Computed values

Formula, Case, Method, Remark, Result
clean (100) face of germanium with p(2×2)-ordered buckled dimers, "band of the rock of CH3 bonded to Si (mixed with the antisymmetric Si-C stretch of CH3 bonded to Si; the 3rd highest in wavenumber of 3 such; 2 modes per cell) at the reacting site after the step SiMe3(NMe2) → SiMe3* + NMe2*, 1.3 nm² cell", r2SCAN+rVV10, the product may have lower forms, contrib. of named motion to band 67 %
amorphous Ga-Zn mixed oxide with a molar Ga-to-Zn ratio of 1:1, "Ga atom (with a share of the trapped electrons; neighbours O at 1.87, 1.88 and 2.10 Å; nearest metal Zn at 2.62 Å; 1.49 Å from the defect) at an O vacancy (charge 0; the missing O was bonded to 1 Ga and 2 Zn; nearest metals Ga at 1.5 Å, Zn at 1.6 Å, Zn at 1.8 Å, Zn at 2.9 Å and Zn at 3.8 Å)", r²SCAN, not checked against measurements; a learned potential made the glass; with the core hole its sign may differ, initial-state gallium 1s core-electron binding energy minus its mean value in the film without defects 0.14 eV; defect-induced initial-state shift in the Ga 1s binding energy of the same atom 0.40 eV
Al2SiO5 (amorphous), "reaction Al-O + HBr → Al-Br + H-O of one molecule with one Al-O bond, at one 1.92 Å bond picked for a low transition state and for a low product, with the attacked Al bonded to 5 O, and the leaving O to 3 Al at angles of 124° and 127° to the bond", transition-state theory on r2SCAN+rVV10, not checked against measurements; a learned potential made the glass; may be several orders of magnitude too high; the search is unsure in glasses with a metal; no tunnelling or back reaction, "log10 of the rate constant in s⁻¹ from the pre-reaction complex at 25 °C 6.2; log10 per-bond rate (s⁻¹, equilibrated with 1 bar of gas, 25 °C) 6.2"
clean Au(111) surface after uptake of 6.9 Cl atoms/nm², "removal of one surface atom as AuCl(g), 0.87 nm² cell", r2SCAN+rVV10, "not checked against measurements; a rebuilt layer, which a real surface needn't reach; an upper bound", "ΔE_rem (minimum over sites found, any ligands supplied by the surface) 3.10 eV"